Calculated properties

H$_{4}$FeMnO$_{4}$ in No. 10, aluminum replacing manganese ($\mathrm{Al_{Mn}}$), sublattice concentration 1/4 by rVV10 (remark: not the ground state) -> substitution energy -2.79 eV